Computed values

compound	symmetry	case	functional	remark	result
lutetium yttrium iridium carbide (LuYIr6C4)	P6/mmm, hexagonal	-	SCAN	doubtful: it includes the strain energy of another functional's geometry	energy of formation 0.11 eV/atom
hexagonal ZrN (zirconium mononitride)	P6$_3$/mmc, hexagonal	B at the N position, (0001)-oriented, in-plane biaxial strain of +0.8%, 1 of 18 sites doped	optB88-vdW	doubtful: it includes the strain energy of another functional's geometry	substitution energy 3.28 eV
rhombohedral ordered AlSe$_{0.5}$S$_{0.5}$	R3m, rhombohedral	-	PBE+D3(BJ)	-	energy of formation -0.78 eV/atom
In2SeS	R3m	-	DFT-LDA	doubtful: it includes the strain energy of another functional's geometry	energy of mixing from InSe and InS in the R3m structure 6.467 meV/atom
monoclinic Cd$_3$S$_2$Se	Cm, monoclinic	-	DFT (PBEsol)	-	lattice constant a 15.43 Å; lattice constant b 4.183 Å; lattice constant c 9.944 Å
cubic Mg$_2$AgLa	Fm$\bar{3}$m, cubic	-	DFT (PBEsol)	-	volume 23.0 Å³/atom
WMoSi4	C2/m	(100) surface, 15.7 Å film	optB88-vdW	-	work function 4.70 eV
In	-	(111) film, about 8 Å thick	r2SCAN meta-GGA	-	work function 3.94 eV